Simulation summary

| crystal | system | theory | principal ¹³C hyperfine coupling constant of smallest magnitude [MHz] | principal ¹³C hyperfine coupling constant of intermediate magnitude [MHz] | largest-magnitude principal component of the carbon-13 HFC tensor [MHz] | core spin-polarisation contribution to the ¹³C Fermi contact term [MHz] |
|---|---|---|---|---|---|---|
| 4H-carborundum | Mg_Si-V_C, 4H polytype, charge +1, spin 1/2, on the hexagonal site of Si and the quasi-cubic site of C, about C1 symmetry, nucleus: C with 4 Si at 1.88 to 1.89 Å, 2.91 Å from the atom with the most spin, the 2nd highest in isotropic coupling's size of 3 such | HSE06 | 7.12 | 7.41 | 22.3 | -5.31 |